Computed values

compound, space group, functional, remark, result
tetragonal CaMoO₂S, P4/mmm, DFT-PBEsol, -, density of electronic states g(E) within roughly 0.2 eV on either side of the Fermi level 0.472 states/eV per atom
rhombohedral InScO₃, R3m, vdW-DF-C09, doubtful: it includes the strain energy of another functional's geometry, formation energy -2.29 eV per atom